Simulation summary

DFT (r2SCAN) run on scandium trialuminide (Pm3̄m), L12, [100] uniaxial compression, all other stresses zero (remark: not checked against measurements) finished: ideal strength in compression (first peak of true stress vs. strain) = 19.4 GPa, engineering compression strain ε_peak corresponding to the peak stress = 11.4 %, normalised ideal strength σ_id/E = 0.101